Computed values

gaseous Y(iPr)Cl2⁺ (doublet, cation of: dichloro(isopropyl)yttrium) was studied in ωB97X-D3(BJ), where its Y-C distance (center to ligand) equals 2.534 Å, its Y-Cl distance (center to ligand) equals 2.384 Å, its smallest C-Y-Cl angle equals 112 degrees, its largest C-Y-Cl angle equals 117 degrees and its Cl-Y-Cl angle equals 121 degrees.